Relaxed structures from a DFT study of an O vacancy holding one H in amorphous In-La oxide (In:La = 5:1)

They can include metastable forms and reference structures, such as a clean host or a free molecule. Learned potentials proposed many of the starting structures, and made any amorphous part.

A periodic cell (HIn50La10O89, charge +1), relaxed in HSE06:
150
Lattice="12.7897 0 0 0 12.7897 0 0 0 12.7897" pbc="T T T"
In 0.699 1.302 0.016
O 2.54 2.417 0.248
O 9.902 5.416 0.329
O 3.327 5.447 0.51
In 4.063 11.81 0.523
H 6.894 12.007 0.454
O 1.942 12.196 0.528
In 6.008 1.649 0.671
La 3.422 7.634 0.671
La 7.477 6.765 0.915
O 7.414 9.295 0.932
O 10.785 8.637 1.156
In 9.105 3.545 1.305
In 9.334 10.132 1.369
O 5.081 3.438 1.518
O 9.178 12.341 1.473
O 0.294 7.041 1.561
O 11.963 11.265 1.585
O 4.528 0.65 1.693
In 10.962 6.585 1.721
O 7.574 1.992 1.934
In 12.697 9.217 1.898
In 11.032 0.339 2.057
O 0.16 1.186 2.056
O 5.515 7.396 2.248
In 3.24 2.502 2.25
O 1.511 3.903 2.392
O 7.812 4.744 2.389
O 10.439 2.47 2.488
In 1.233 12.017 2.512
O 1.758 9.947 2.647
In 12.433 3.087 2.835
O 9.228 7.023 2.859
O 11.808 5.116 3.015
O 2.776 7.244 3.02
In 8.094 0.237 3.151
In 1.195 5.857 3.159
La 6.462 9.517 3.248
O 6.413 11.931 3.151
In 6.485 3.322 3.298
O 8.788 10.272 3.353
O 2.628 0.595 3.527
In 4.6 6.215 3.71
In 4.702 0.138 3.849
O 4.69 2.358 3.94
O 11.723 9.279 4.037
O 10.046 0.306 4.069
In 2.887 9.06 4.192
In 9.6 8.586 4.252
O 4.471 10.39 4.346
In 8.099 5.891 4.361
O 0.233 12.229 4.351
O 7.698 1.849 4.521
O 6.142 5.047 4.53
O 3.189 4.896 4.625
O 7.416 7.929 4.682
In 9.825 2.329 4.801
O 11.979 2.993 4.945
O 9.365 4.372 5.039
In 11.33 5.192 5.11
O 0.456 6.257 5.118
O 4.349 7.565 5.319
In 1.598 0.504 5.441
La 11.199 11.408 5.406
O 10.587 7.114 5.472
In 4.16 3.377 5.749
In 12.469 8.288 5.742
O 5.37 0.087 5.835
O 1.731 8.709 5.862
O 9.637 9.559 6.138
O 2.801 11.779 6.295
In 7.045 1.285 6.435
O 2.763 1.935 6.444
La 2.479 6.403 6.383
In 4.812 10.917 6.403
O 5.974 2.985 6.763
O 8.154 6.35 6.78
La 6.143 7.436 6.767
O 9.251 2.03 6.866
In 12.616 2.977 7.044
O 12.611 10.318 7.006
O 0.125 0.975 7.054
O 11.253 4.542 7.176
O 6.526 9.793 7.167
In 9.754 7.639 7.395
In 8.431 10.692 7.422
O 4.046 4.729 7.488
In 1.845 10.249 7.527
O 3.788 9.454 7.735
O 7.699 12.605 7.743
In 3.509 0.485 7.819
La 8.901 4.333 7.813
O 11.956 7.822 7.766
O 10.367 11.721 7.759
O 0.95 4.465 7.951
In 9.575 0.727 8.49
O 5.003 11.891 8.482
In 12.235 5.895 8.597
In 5.545 3.655 8.716
O 2.164 6.649 8.68
O 9.25 9.277 8.735
In 11.489 10.01 8.761
O 1.962 12.134 8.757
O 10.09 6.222 8.918
In 0.136 0.394 9.114
In 2.741 4.714 9.145
O 5.34 7.702 9.134
In 5.4 9.878 9.133
O 4.229 1.933 9.18
O 7.247 2.384 9.207
O 11.312 1.735 9.328
O 7.136 5.037 9.283
O 1.382 9.302 9.536
In 3.155 8.04 9.777
La 6.293 0.342 10.018
O 12.314 11.464 10.126
O 8.692 0.282 10.291
O 4.613 4.941 10.34
O 9.704 4.009 10.352
In 6.296 6.478 10.531
O 11.162 9.024 10.63
O 6.937 10.167 10.589
O 2.139 3.653 10.728
O 12.246 6.138 10.777
In 8.935 9.252 10.787
O 4.024 9.678 10.822
O 1.276 0.854 10.858
In 7.709 3.48 10.931
La 2.066 11.207 10.933
In 10.067 5.997 11.011
In 0.253 8.15 11.045
In 3.203 1.824 11.052
In 10.9 2.499 11.238
O 8.396 7.312 11.319
O 4.102 12.724 11.393
O 2.103 7.247 11.541
O 5.696 2.482 11.613
O 9.597 10.754 12.124
In 11.701 10.993 12.103
In 9.105 0.124 12.244
O 6.866 5.009 12.171
O 5.527 7.567 12.224
O 9.002 2.363 12.341
In 5.8 9.68 12.291
O 11.285 0.446 12.444
In 4.829 4.363 12.398
La 1.22 4.818 12.421
O 12.366 3.123 12.524
O 0.523 9.687 12.479
O 6.919 12.679 12.554

A periodic cell (HIn50La10O89, charge +1), relaxed in r2SCAN:
150
Lattice="12.7897 0 0 0 12.7897 0 0 0 12.7897" pbc="T T T"
O 2.479 2.415 0.262
O 9.88 5.446 0.375
In 4.067 11.822 0.45
O 1.933 12.222 0.481
O 3.301 5.477 0.552
La 3.418 7.682 0.646
In 6.049 1.604 0.651
La 7.498 6.77 0.879
O 7.408 9.272 0.972
O 10.765 8.656 1.134
In 9.135 3.585 1.409
In 9.303 10.148 1.405
O 5.082 3.421 1.526
O 0.315 7.044 1.546
O 9.159 12.335 1.539
O 11.954 11.266 1.601
O 4.524 0.627 1.697
In 10.978 6.608 1.756
H 6.439 11.928 1.796
In 12.696 9.227 1.897
In 11.029 0.36 2.024
O 7.552 1.959 2.01
O 0.166 1.199 2.054
In 3.234 2.481 2.242
O 5.559 7.358 2.258
O 1.516 3.9 2.383
O 7.767 4.76 2.431
In 1.228 12.023 2.463
O 10.462 2.472 2.553
O 1.805 9.951 2.566
O 6.446 11.886 2.766
In 12.469 3.071 2.92
O 9.225 7.042 2.868
O 11.84 5.118 3.039
O 2.81 7.262 3.021
In 8.126 0.25 3.24
In 1.241 5.855 3.171
In 6.459 3.293 3.327
La 6.449 9.354 3.325
O 8.736 10.29 3.41
O 2.599 0.628 3.496
In 4.622 6.202 3.719
In 4.636 0.052 3.818
O 4.681 2.29 3.973
O 11.744 9.29 3.996
O 10.073 0.31 4.109
In 2.915 9.1 4.137
O 4.473 10.494 4.242
In 9.617 8.597 4.27
O 0.288 12.166 4.337
In 8.119 5.869 4.38
O 7.729 1.867 4.565
O 3.161 4.916 4.59
O 6.124 5.002 4.631
O 7.435 7.889 4.73
In 9.864 2.344 4.822
O 12.009 2.982 5.019
O 9.415 4.371 5.019
O 0.506 6.29 5.136
In 11.383 5.195 5.153
O 4.437 7.633 5.295
In 1.584 0.553 5.417
La 11.229 11.435 5.416
O 10.664 7.145 5.462
O 5.907 12.546 5.461
In 4.131 3.396 5.733
In 12.501 8.319 5.729
O 1.766 8.781 5.819
O 9.669 9.572 6.152
O 2.946 11.897 6.236
La 2.525 6.486 6.377
In 4.894 10.912 6.375
In 7.1 1.222 6.471
O 2.741 1.968 6.456
O 8.287 6.337 6.681
O 5.821 2.767 6.823
O 9.236 2.038 6.877
La 6.187 7.236 6.895
O 0.087 0.887 6.972
O 12.645 10.334 6.988
In 12.494 2.911 7.217
O 11.245 4.597 7.209
O 6.551 9.737 7.211
O 4.042 4.803 7.446
In 9.808 7.643 7.394
In 1.881 10.312 7.465
In 8.437 10.682 7.457
O 3.785 9.502 7.701
O 11.986 7.856 7.789
O 10.396 11.703 7.777
In 3.469 0.548 7.867
La 8.887 4.364 7.889
O 7.748 12.626 7.938
O 0.932 4.394 8.025
In 9.69 0.74 8.449
O 5.043 11.976 8.378
In 12.293 5.914 8.633
In 5.519 3.733 8.697
O 2.063 6.666 8.671
O 9.295 9.266 8.747
O 1.96 12.117 8.713
O 6.917 5.386 8.827
In 11.567 9.961 8.778
O 10.115 6.246 8.963
In 0.145 0.38 9.062
O 11.468 1.917 9.109
In 2.719 4.734 9.15
O 5.231 7.752 9.146
In 5.387 9.921 9.125
O 4.191 1.993 9.211
O 7.207 2.556 9.26
O 1.312 9.322 9.521
In 3.111 8.076 9.761
La 6.242 0.425 10.051
O 12.276 11.499 10.124
O 4.598 4.987 10.33
O 9.15 0.873 10.418
O 9.601 4.013 10.372
In 6.261 6.505 10.495
O 6.963 10.215 10.552
O 11.159 9.056 10.698
O 1.265 0.871 10.811
O 2.167 3.721 10.794
O 12.251 6.138 10.835
In 8.942 9.236 10.792
O 4.001 9.743 10.803
La 2.021 11.211 10.94
In 3.178 1.863 11.083
In 7.7 3.375 11.094
In 10.075 5.973 11.051
In 0.24 8.146 11.098
In 10.754 2.342 11.15
O 8.377 7.296 11.302
O 4.07 12.736 11.316
O 2.114 7.267 11.528
O 5.601 2.522 11.627
O 6.835 5.032 12.084
O 9.527 10.79 12.122
In 11.652 11.002 12.112
O 5.538 7.628 12.213
In 8.928 0.099 12.316
In 5.855 9.771 12.301
O 12.269 3.1 12.38
In 4.773 4.382 12.406
O 6.844 12.749 12.372
O 11.266 0.418 12.489
O 8.957 2.402 12.512
La 1.141 4.802 12.474
O 0.521 9.709 12.499
In 0.618 1.317 12.757

A periodic cell (HIn50La10O89, charge +1), relaxed in HSE06:
150
Lattice="12.7897 0 0 0 12.7897 0 0 0 12.7897" pbc="T T T"
O 2.468 2.397 0.264
O 9.904 5.455 0.373
O 3.29 5.444 0.509
In 4.064 11.815 0.452
O 1.95 12.202 0.497
In 6.049 1.588 0.633
La 3.443 7.627 0.653
La 7.495 6.76 0.871
O 7.397 9.255 0.97
O 10.76 8.668 1.171
In 9.163 3.59 1.396
In 9.284 10.139 1.385
O 5.076 3.401 1.501
O 9.172 12.331 1.518
O 0.291 7.069 1.594
O 11.98 11.283 1.62
O 4.558 0.601 1.7
In 10.973 6.614 1.767
In 12.685 9.245 1.901
H 6.366 11.925 1.903
In 11.039 0.356 2.02
O 0.163 1.216 2.044
O 7.548 1.962 1.985
In 3.237 2.484 2.229
O 5.555 7.336 2.266
O 1.512 3.903 2.407
O 7.781 4.752 2.385
O 10.466 2.468 2.543
In 1.225 12.033 2.473
O 1.772 9.962 2.606
In 12.468 3.069 2.945
O 9.223 7.032 2.873
O 6.455 11.902 2.865
O 11.833 5.111 3.038
O 2.817 7.255 3.038
In 8.153 0.283 3.195
In 1.223 5.864 3.168
In 6.464 3.3 3.283
La 6.457 9.339 3.311
O 8.732 10.251 3.382
O 2.615 0.62 3.496
In 4.646 0.102 3.838
In 4.632 6.205 3.755
O 4.691 2.31 3.944
O 11.738 9.299 4.031
O 10.076 0.31 4.101
In 2.893 9.095 4.144
In 9.614 8.588 4.268
O 4.491 10.419 4.274
O 0.279 12.213 4.343
In 8.109 5.868 4.366
O 7.727 1.844 4.551
O 3.197 4.898 4.614
O 6.151 4.986 4.576
O 7.419 7.879 4.718
In 9.852 2.345 4.827
O 11.98 2.989 5.028
O 9.406 4.375 4.989
In 11.364 5.196 5.146
O 0.503 6.272 5.13
In 1.607 0.532 5.432
O 4.439 7.559 5.367
La 11.235 11.403 5.384
O 10.668 7.148 5.459
O 5.792 12.601 5.537
In 4.16 3.376 5.733
In 12.507 8.299 5.732
O 1.767 8.751 5.827
O 9.641 9.574 6.141
O 2.907 11.842 6.255
O 2.839 1.897 6.427
La 2.529 6.45 6.376
In 4.87 10.896 6.381
In 7.09 1.236 6.459
O 8.292 6.359 6.683
O 5.878 2.824 6.815
O 9.226 2.065 6.878
La 6.209 7.287 6.914
O 0.172 0.952 7.008
O 12.64 10.324 6.992
In 12.46 2.933 7.239
O 11.213 4.603 7.2
O 6.551 9.759 7.217
In 9.809 7.659 7.386
In 8.434 10.699 7.444
O 3.993 4.731 7.464
In 1.873 10.29 7.483
O 3.788 9.516 7.72
O 10.389 11.727 7.724
O 11.979 7.846 7.78
In 3.477 0.508 7.875
La 8.858 4.392 7.885
O 7.752 12.643 7.916
O 0.882 4.419 8.07
In 9.69 0.749 8.425
O 5.047 11.965 8.406
In 12.24 5.918 8.629
In 5.508 3.736 8.698
O 2.137 6.675 8.665
O 9.302 9.296 8.736
O 1.965 12.107 8.733
O 6.89 5.402 8.807
In 11.543 9.993 8.763
O 10.092 6.262 8.961
In 0.166 0.391 9.069
O 11.479 1.916 9.088
In 5.386 9.934 9.138
O 4.204 1.957 9.217
In 2.701 4.74 9.153
O 5.246 7.773 9.163
O 7.193 2.577 9.288
O 1.33 9.323 9.53
In 3.123 8.084 9.776
La 6.216 0.459 10.045
O 12.267 11.514 10.105
O 4.599 4.978 10.328
O 9.22 0.884 10.405
O 9.594 4.031 10.364
In 6.244 6.495 10.487
O 6.962 10.172 10.568
O 11.163 9.068 10.665
O 1.268 0.856 10.826
O 2.183 3.707 10.787
O 12.241 6.16 10.822
In 8.947 9.233 10.778
O 4 9.749 10.811
La 2.02 11.208 10.944
In 10.072 5.98 11.049
In 3.171 1.847 11.082
In 10.754 2.359 11.114
In 7.708 3.381 11.104
In 0.24 8.166 11.08
O 8.397 7.305 11.315
O 4.068 12.738 11.334
O 2.103 7.293 11.545
O 5.599 2.522 11.631
O 6.834 5.037 12.068
O 9.536 10.784 12.114
In 11.649 11.017 12.097
O 5.534 7.609 12.219
O 6.882 0.006 12.315
In 8.952 0.106 12.293
O 12.282 3.087 12.319
In 5.848 9.747 12.301
In 4.783 4.369 12.391
La 1.144 4.781 12.439
O 11.277 0.403 12.498
O 8.977 2.419 12.499
O 0.486 9.727 12.483
In 0.611 1.314 12.757
